DFT results

## densified amorphous SiO2, one H2O molecule, at one cell's bottleneck, in a ring of 10 Si and 10 O atoms, centred 1.53 Å from the nearest atom of the undisturbed glass, closest contact H to O 1.48 Å
r2SCAN+rVV10 results
remark: the glass is a bond-switching model; a lower path may be missing
jump length across the barrier: 5.8 angstrom
largest shift in position of a glass atom from before to after the hop: 0.2 angstrom
hopping barrier for that one jump from its shallower minimum, using coarser settings: 0.97 eV
saddle-point energy of that single hop relative to its lower-energy endpoint (lower-precision settings): 1.13 eV